Calculated properties

With PBEsol + non-self-consistent spin-orbit coupling on rescaled r2SCAN geometries, we obtain for a free-standing 0.48 nm thick (111) film of Au (space group Fm-3m) (2 atomic layers, 300 K, current along [1-21]) (remark: not checked against measurements) a ballistic conductance per width (Fermi level shifted by -0.2 eV) of 5.29 G₀/nm, a ballistic conductance per width (Fermi level shifted by -0.1 eV) of 5.60 G₀/nm, a ballistic conductance per width (Fermi level shifted by +0.1 eV) of 5.80 G₀/nm and a ballistic conductance per width (Fermi level shifted by +0.2 eV) of 5.65 G₀/nm.
Calculations on the reaction Si-O + HF → Si-F + H-O of one molecule with one Si-O bond in non-crystalline silicon oxycarbide containing 9 atom % C but no H (simulation cell Si42C10O64) (one 1.7 Å bond in a 125° Si–O–Si bridge, selected for low TS energy, attack at the Si center bearing 3 O and 1 C, leaving O shared by 2 Si, evaluated with the still intact molecule next to the bond) with r2SCAN+rVV10 (remark: the glass is a bond-switching model) yield a Bader charge of the attacked Si of 3.09 e, a Bader charge of the leaving O of -1.61 e, a Bader charge of the molecule's F of -0.79 e and a Bader charge of the transferred H of 0.77 e.
With a collision-limit estimate on r2SCAN-D4//PBE0-D3(BJ), we obtain for the gas-phase reaction PMe2(NiPr2) → PMe2 + NiPr2 (remark: not checked against measurements) a log10 of an upper bound on the high-pressure rate constant in s⁻¹ (200 °C) of -7.3, a log10 of an upper bound on the high-pressure rate constant in s⁻¹ (300 °C) of -2.5 and a log10 of an upper bound on the high-pressure rate constant in s⁻¹ (400 °C) of 0.9.
Calculations on the aqueous equilibrium [CdCl3(H2O)3]⁻ ⇌ [CdCl3(OH)]²⁻ + 2 H2O + H⁺ with ωB97M-V/C-PCM//B3LYP-D4 with no outer waters and a literature proton hydration energy (remark: the same calculation in ωB97M-V/SMD missed its lab check) yield a pKa at 25 °C of 10.9.
With r2SCAN+rVV10, we obtain for the reaction [C2H2N3]H* + MoCl5 → [C2H2N3]MoCl4* + HCl at a full inhibitor layer of 1,2,4-triazole (bound by triazole + OH* → C2H2N3* + H2O; 2.7 per nm²) on a-Al2O3 with a surface OH coverage of 7.2 per nm² (1.11 nm² surface unit cell) (remark: not checked against measurements; one patch of a glass that a learned potential made; the slab has a lower form) a transition-state energy (relative to the separated reactants) of 1.20 eV, an activation barrier (from the adsorbed state) of 2.90 eV and a reaction energy (from the separated reactants to the separated products) of 0.91 eV.
Calculations on the Si–vacancy pair moving on the Hf sublattice in monoclinic hafnia (path: the lowest for long-range travel along one line, charge -4) with r2SCAN (remark: a rival form or path lies close; not checked against measurements) yield a migration volume (positive if pressure raises the barrier) of -13.3 Å³, a slope of the migration barrier with tensile biaxial strain in the (001) plane of 143 meV/% and a slope of the migration barrier with tensile strain under uniaxial stress along [100] of -5 meV/%.
Calculations on a B dopant on an Al site adjacent to H at an interstitial site in aluminum nitride (AlN) (charge -1, atom: Al with 1 H at 1.83 Å, 4 N at 1.90 to 1.92 Å and 1 B at 2.47 Å, 1.8 Å from the defect) with PBEsol ΔSCF on r2SCAN geometries (remark: such values missed their lab check, which had only other elements) yield a core-level Al 2p binding-energy shift (relative to the perfect crystal) of -0.43 eV.
With HISS, we obtain for O vacancy with added N near the amorphous Al2O3/amorphous InGaZn4O7 interface (at a depth of 0.7 Å in amorphous Al2O3 from interface 1) (remark: one site in one model; includes a wider rearrangement of the stack; a lower structure may be missing; not checked against measurements) a passivation reaction energy (negative if exothermic) exchanging atoms with N2 molecules (Fermi level at mid-gap of amorphous InGaZn4O7) of 3.22 eV and a passivation reaction energy (negative if exothermic) from NH3, releasing 3/2 H2 (Fermi level at mid-gap of amorphous InGaZn4O7) of 4.44 eV.